compound, symmetry, theory, density of electronic states at ε_F [per eV per atom]
orthorhombic Ti6Zn5Ga, "Cmmm, No. 65", DFT-r2SCAN, 0.62
Sc2Pd6Al, R-3m, DFT-r2SCAN, 0.33
rhombohedral Mg3Ga2, "R-3c, No. 167", DFT-r2SCAN, 0.35
tetragonal Ti4CoNi, "P4/mmm, No. 123", DFT-r2SCAN, 0.73
Ba2Zn3In4Sn, P-4m2, DFT-r2SCAN, 0.37
monoclinic Cu2GaSe2S, "Cc, No. 9", DFT-r2SCAN, 0.49
rhombohedral V2PtC, "R-3m, No. 166", DFT-r2SCAN, 0.56
tetragonal LaMgIn3, "I-4m2, No. 119", DFT-r2SCAN, 0.59
orthorhombic CaAuAl4, "Cmcm, No. 63", DFT-r2SCAN, 0.24
HfTi4Ta3N8, R-3m, DFT-r2SCAN, 0.44
tetragonal Pd4CuSb2, "P4/mmm, No. 123", DFT-r2SCAN, 0.45
NaCdGe, Imm2, DFT-r2SCAN, 0.26
Co2IrPt, R-3m, DFT-r2SCAN, 1.01
hexagonal Zr2Ti3Ir, "P6_3/mmc, No. 194", DFT-r2SCAN, 1.01
rhombohedral HfZrCO, "R3m, No. 160", DFT-r2SCAN, 0.25
orthorhombic TaPd6Cu5, "Cmmm, No. 65", DFT-r2SCAN, 0.29